{"compound": "Sn6SiO8", "space_group": "F-43m", "system": "at 2.5 GPa", "method": "HISS", "lowest Γ-point phonon frequency excluding acoustic modes (imaginary reported as negative) [1/cm]": -97.62}
{"compound": "Sb4GaNAs4", "space_group": "No. 82", "method": "r²SCAN", "lowest Γ-point phonon frequency excluding acoustic modes (imaginary reported as negative) [1/cm]": 56.57}
{"compound": "Pt3Hg2", "space_group": "No. 164", "method": "GGA-PBEsol", "lowest Γ-point phonon frequency excluding acoustic modes (imaginary reported as negative) [1/cm]": 31.40}
{"compound": "AgCuF6", "space_group": "No. 148", "system": "+2.4% biaxial strain in the (11-20) plane, other dimensions held", "method": "SevenNet-0 (machine-learned potential)", "lowest Γ-point phonon frequency excluding acoustic modes (imaginary reported as negative) [1/cm]": 20.93}